First-principles data

At the r2SCAN level, an O atom (bonded to 3 Ga; 2.96 Å from the defect) at interstitial H (charge -1; as a hydroxyl; nearest metals Ga at 2.4 Å, Zn at 2.5 Å, Zn at 2.7 Å, Ga at 3.2 Å and Ga at 3.2 Å) in Ga-Zn-O in the amorphous phase (Ga:Zn at. ratio 2:1) (remark: such values missed their lab check; a learned potential made the glass; metals trap two of the electrons) shows a quadrupole coupling C_Q of ¹⁷O of 5.58 MHz and a field-gradient asymmetry η of 0.29.